{"formula": "TaNiRhZn", "sg": "I-4m2", "case": "on the lattice of TaIrRhZn", "xc": "LDA (VWN)", "net spin moment [μB per atom]": 0.00}
{"formula": "ScPdAuSn", "sg": "F-43m", "xc": "HSE06 hybrid DFT", "V/N [A^3/atom]": 18.4}
{"formula": "WLuN₃", "sg": "P2₁/m, No. 11", "xc": "r2SCAN meta-GGA", "hole eff. mass (directional harmonic avg.) [m₀]": 0.727, "Voigt–Reuss–Hill shear modulus [GPa]": 45.31, "Young's modulus E in the Hill approximation [GPa]": 115.8, "Poisson's ratio (Voigt–Reuss–Hill average)": 0.278, "polycrystalline longitudinal elastic wave velocity vl [km/s]": 4.050}
{"formula": "alpha-GeTe", "sg": "R3m, No. 160", "case": "+0.75% shear deformation between [0001] and [11̄00]", "xc": "HSE06 hybrid DFT", "lowest ω_opt(Γ) (< 0 if imaginary) [cm⁻¹]": 105.2}